Q: What does r2SCAN+rVV10 give for AgBi5S8 (space group F-43m, no. 216)?
A: The band gap pressure coefficient is -11.4 meV/GPa, the calculated band gap volume deformation potential is 0.67 eV, the calculated volume deformation potential of the minimum direct band gap is 0.21 eV and the hydrostatic bulk modulus is 58.2 GPa.

Task: estimate the DFT-r2SCAN result for La2RhIr4Ge3 (space group P-4m2, no. 115).
Answer: absorption cross section per particle volume (C_abs/V) for a small sphere immersed in water, 400 to 700 nm 15 μm²/μm³ and absorption cross section per particle volume (C_abs/V) for a small sphere immersed in water, 700 to 1350 nm 4.5 μm²/μm³